DFT results

According to DFT (r2SCAN), PdFe [Pm-3m] (remark: not the ground state) has an atomic volume of 14 Å³/atom.

At the DFT (PBEsol) level, CuPd₂Pt₃ [P-3m1, trigonal] (at 3 gigapascals) shows an optical reflectance for 589 nm light of 73.47 %, a n at 589 nm of 1.950, an imaginary refractive index (589 nm) of 4.550, a n at 193 nm of 1.346 and an imaginary refractive index (193 nm) of 1.445.

According to MS-PBEl, W5Mo4Fe [P4/mmm] (remark: doubtful: it includes the strain energy of another functional's geometry) has an enthalpy of formation of 0.0 eV/atom.

According to DFT (PBEsol), Mg₅NbO₆ [C2/m, monoclinic] (remark: doubtful: a missing or small moment may come from starting with too little spin, or none) has an average DOS within approximately ±0.4 eV of the Fermi level of 0.566 states/eV per atom, a G_H of 87.82 GPa and a modulus of elasticity (Hill average) of 223.1 GPa.

At the DFT (r2SCAN) level, Mo₂NbO₆Ti [R3, rhombohedral] (at 2.5 gigapascals) shows a magnetic moment of 0.3 μB/atom.

At the rigid-ion Morse (force field) level, GeO₄Zn₂ [R-3, rhombohedral] (-3% axial strain in the [0001] direction) shows an E_strained − E_unstrained of 5.861 meV/atom and a uniaxial stress (+ tensile, − compressive) of -4.774 GPa.

At the DFT (PBEsol) level, Ni₈TiV [Pmmm, orthorhombic] shows an enthalpy of formation of -0.2 eV/atom.

According to LAK, Sn2Hg2S3Te [R3m] has a calculated lowest direct band-gap energy E_dir of 0.493 eV.